Computed values

compound & symmetry & method & frequency of the lowest Γ-point optical mode (negative values denote imaginary frequencies) [cm⁻¹] \\
\hline
SnCuNi$_{3}$Ca$_{2}$Si & P3m1 & MACE-MPA-0 (machine-learned potential) & 50.21 \\